DFT results

When Nb₂Mn₃Sn [R3̄m] is calculated with BLYP, the V/N is 15.8 Å³/atom.
We ran r²SCAN on BeHg₄STe₄ [Imm2] and found that its softest optical mode frequency at q = 0 (negative if unstable) is -221.9 cm^-1.
We ran r²SCAN on Ta₇Ir [I4/mmm] (remark: without LO-TO splitting) and found that its ω_max(Γ) is 193 cm^-1.
We ran PBEsol on ordered Mg₀.₅Zn₀.₅O [P4/mmm] (at 15 GPa) (remark: without LO-TO splitting) and found that its ω_max(Γ) is 559 cm^-1.